DFT results

reactant complex of the gas-phase protolysis Rh(EtCp)(CO)2 + HCOOH → Rh(HCOO)(CO)2 + EtCpH, singlet; EtCpH: 1-ethylcyclopentadiene; ωB97X-D3(BJ); Rh-C bond length (bond that breaks during the reaction) 2.23 Å; Mayer bond order of the Rh–C bond broken in the reaction 1.78; H-O bond length (bond that breaks during the reaction) 0.99 Å; Mayer bond order of the H–O bond broken in the reaction 0.90; Rh–O distance (bond formed in the reaction) 3.40 Å; Mayer bond order for the rhodium–oxygen bond established in the course of the reaction 0.00